Simulation summary

VTaB$_{2}$ in Cmcm, orthorhombic / DFT (r2SCAN) / ΔE$_{f}$: -0.89 eV/atom
NiZnB$_{2}$O$_{5}$ in P-1, triclinic / hybrid DFT (HSE06) / V/N: 9.5 A^3/atom
Al$_{5}$Zn$_{4}$CsTe$_{12}$ in P1, triclinic / r2SCAN+rVV10 / bulk modulus B$_{0}$: 32 GPa
AlBiSiO$_{5}$(111) surface in P2$_{1}$/c, monoclinic / DFT (r2SCAN) / specific surface energy: 0.97 J/m²
Ba2Mo2O4(OH)F7 in P-1 / DFT (r2SCAN) / separation between the STH level and the top of the valence band: 3.48 eV / STH binding energy: 1.50 eV
InCs$_{6}$As$_{3}$ in P2$_{1}$/m, monoclinic / hybrid DFT (HSE06) / theoretical energy band gap: 1.40 eV
Cu$_{2}$Ac$_{4}$Te$_{3}$ in C2/m, monoclinic / DFT (r2SCAN) / theoretical energy band gap: 0.00 eV
Mg$_{2}$Ba$_{2}$As$_{2}$Se in R-3m, rhombohedral / DFT (r2SCAN) / V/N: 29.7 A^3/atom
FeCrP$_{2}$O$_{8}$(11-2) surface in C2/m, monoclinic / PET-MAD, on structures that it relaxed and DFT didn't (remark: on (11−2), O next to Cr, H to O) / dissociative adsorption barrier of gas-phase H$_{2}$O (MLIP, on MLIP-relaxed structures): 0.37 eV / ΔE‡(H$_{2}$O* dissociation, MLIP//MLIP): 1.44 eV / H$_{2}$O dissociation TS energy from a machine-learning potential on structures it optimized: 0.37 eV / co-adsorption energy of neighbouring H$_{2}$O fragments from a machine-learning interatomic potential at its own optimised geometries: 0.35 eV
Cd7AlP16 in P1 / r2SCANh / ΔE$_{f}$: -0.19 eV/atom
TlAuCuP$_{2}$ in Cmcm, orthorhombic / DFT (r2SCAN) / ΔE$_{f}$: -0.10 eV/atom
Al$_{4}$Zn$_{8}$Ag$_{3}$TlTe$_{16}$ in P-4m2, tetragonal / HSEsol / ΔE$_{f}$: -0.47 eV/atom
Ga$_{26}$TlAs$_{27}$ in F-43m, cubic / r2SCANh / theoretical energy band gap: 1.36 eV
Cu$_{6}$LiO$_{8}$ in Pc, monoclinic / DFT (r2SCAN) / ΔE$_{f}$: -0.82 eV/atom
B$_{2}$AsP in P3m1, trigonal / DFT (r2SCAN) / density: 4.18 g/cm³ / energy above the convex hull of competing phases: 49 meV per atom / cohesive energy of the solid: 4.90 eV/atom
RbSi$_{3}$BP$_{4}$(001) surface in P2$_{1}$/m, monoclinic / r2SCAN+rVV10 / ionisation potential from a semi-local functional: 1.70 eV / electron affinity (semilocal DFT): -0.09 eV
TlGeCl$_{3}$ in P2$_{1}$2$_{1}$2$_{1}$, orthorhombic / r2SCAN+rVV10 / density: 4.50 g/cm³ / energy above the convex hull of competing phases: 12 meV per atom / cohesive energy of the solid: 3.16 eV/atom
Ir$_{3}$Hf$_{5}$B in P6$_{3}$/mcm, hexagonal / DFT (PBEsol) / V/N: 16.9 A^3/atom
Zn2Sc2O5 in R3m / DFT (r2SCAN) / ΔE$_{f}$: -2.77 eV/atom
2H-NbTe$_{2}$(0001) surface in P6$_{3}$/mmc, hexagonal / r2SCAN+rVV10 / specific surface energy: 0.19 J/m²
Cu$_{2}$S$_{3}$(01-11) surface in P3m1, trigonal / DFT (r2SCAN) / specific surface energy: 0.34 J/m²
Mo$_{2}$O$_{5}$F$_{2}$(01-2) surface in P1, triclinic / r2SCAN+U+rVV10 (remark: may be polar) / specific surface energy: 0.36 J/m²
Th$_{3}$CeO$_{8}$ in Pmmm, orthorhombic / DFT (r2SCAN) / magnetization M: 0.00 Bohr magnetons per atom
K3SrCaY3Mn4O16 in P-1 / DFT (r2SCAN) / modulus of rigidity (G): 64 GPa / Young's modulus: 162 GPa
Ce$_{2}$Tl$_{2}$O$_{7}$ in Fd-3m, cubic / DFT (r2SCAN) / ΔE$_{f}$: -2.23 eV/atom
Hf$_{15}$YGe$_{16}$ in Cm, monoclinic / DFT (r2SCAN) / density: 11.07 g/cm³ / energy above the convex hull of competing phases: 16 meV per atom / cohesive energy of the solid: 5.75 eV/atom / density of states at the Fermi level: 0.21 per eV per atom
GaCu$_{3}$Sc$_{6}$ in P4/nmm, tetragonal / DFT (r2SCAN) / ΔE$_{f}$: -0.29 eV/atom
KCa2LaFe2O6(TeO3) in P21 / DFT (r2SCAN) / magnetization M: 0.00 Bohr magnetons per atom
NiMg$_{5}$Bi$_{2}$O$_{9}$ in Aem2, orthorhombic / PBE0 / theoretical direct gap E$_{g}$^dir: 3.19 eV / density: 6.27 g/cm³ / energy above the convex hull of competing phases: 57 meV per atom
IrTi$_{15}$O$_{32}$ in C2, monoclinic / r2SCAN+U / density: 4.27 g/cm³ / energy above the convex hull of competing phases: 37 meV per atom
In$_{2}$Ba$_{3}$Te$_{4}$(01-13) surface in P-3m1, trigonal / r2SCAN+rVV10 / specific surface energy: 0.34 J/m²
BeAl2SiN4 in Pc, interstitial Cl / the study of a defect (r2SCAN, against HSE06's band edges) / defect formation energy for a midgap Fermi level, minimized over the allowed atomic chemical potentials: 9.02 eV / formation energy of interstitial Cl at mid-gap, referenced to elemental Cl: 7.39 eV